1. Cs2YbCl4 [I4/mmm], at 4.5 GPa: N12 volume 29.7 Å³ per atom
2. RbCN [Pmmn]: DFT-PBEsol (remark: without LO-TO splitting) highest-frequency Γ mode without LO–TO splitting 2092 cm-1
3. Al3AsSb2 [P3m1], at 2 GPa: DFT-PBEsol calculated lowest direct bandgap 0.506 eV
4. Pb3Si5Ge8 [R3m]: r2SCAN+rVV10 (remark: doubtful: it includes the strain energy of another functional's geometry) heat of formation 0.20 eV/atom
5. ZnNi2Sb [Fm-3m], on the lattice of MgNi2Sb: LDA (VWN) average DOS within approximately ±0.2 eV of the Fermi level 0.394 states/eV per atom, average Fermi velocity 6.200 10⁵ m/s, maximum local spin moment 0.000 Bohr magnetons
6. Y3Sc2AlN6 [P3m1]: DFT-PBEsol (remark: without LO-TO splitting) highest-frequency Γ mode without LO–TO splitting 631 cm-1
7. RhPt5 [Cmmm], -1.5% biaxial strain in the (010) plane: DFT-PBEsol average DOS within approximately ±0.2 eV of the Fermi level 1.787 states/eV per atom, energy difference ΔE with respect to the unstrained lattice 7.314 meV per atom, average in-plane stress (σ_xx + σ_yy)/2 (tensile > 0) -5.501 GPa
8. CdHgSTe [Pmm2], +1.6% biaxial strain in the (001) plane: DFT-r2SCAN (remark: without LO-TO splitting) highest-frequency Γ mode without LO–TO splitting 257 cm-1
9. In6As5N [P31m], -0.5% biaxial strain in the (10-10) plane: CHGNet 0.3.0+D3(BJ) (machine-learned potential) volume 25.6 Å³ per atom
10. ordered CaSe0.25S0.5Te0.25 [Pmmm]: PET-MAD-S 1.6 (machine-learned potential) lowest zone-center optical phonon frequency (negative if imaginary) 77.85 cm-1
11. Mn3Ga [Fm-3m]: DFT-HSE06 (remark: not the ground state) net magnetic moment μ 3.16 Bohr magnetons per atom; vs measured: Mn3Ga (cubic D0_3, Fm-3m): saturation moment per atom = 0.133 μB (film, 300 K, on V-buffered MgO, possible atomic disorder)
12. LaAg2Ga2 [I4/mmm]: DFT-r2SCAN volume 21.1 Å³ per atom
13. ScHf3C2S2 [P3m1]: DFT-PBEsol calculated energy band gap 0.00 eV
14. ordered Hf2.5Ti0.5MoGa2 [Cm]: DFT-r2SCAN average DOS within approximately ±0.4 eV of the Fermi level 0.386 states/eV per atom, Γ-point frequency of the computational cell's topmost phonon branch 252.0 cm-1, energy of mixing ΔE_mix (reference states: Ti3MoGa2 and Hf3MoGa2, both in space group Cmmm) 20.35 meV per atom
15. NbV2 [Fd-3m]: DFT-PBEsol average DOS within approximately ±0.2 eV of the Fermi level 1.469 states/eV per atom, arithmetic mean of the Voigt and Reuss shear moduli 28.55 GPa, VRH Young's modulus 81.75 GPa, elastic stiffness c11 236.1 GPa, elastic stiffness c12 181.4 GPa, elastic stiffness c44 29.40 GPa
16. ordered Sr0.5Ca0.5S [R-3m], +3% biaxial strain in the (10-10) plane: AM05 calculated energy band gap 2.31 eV